DFT results

InGaZnO4 in the amorphous phase, Ga atom (bonded to 4 O at 1.83 to 1.88 Å), non-defective cell, melt-quench realization 4 by DFT (r2SCAN) (remark: such values missed their lab check; a learned potential made the glass) => gallium-71 quadrupolar coupling C_Q 15.5 MHz, asymmetry parameter of the nuclear quadrupole interaction 0.52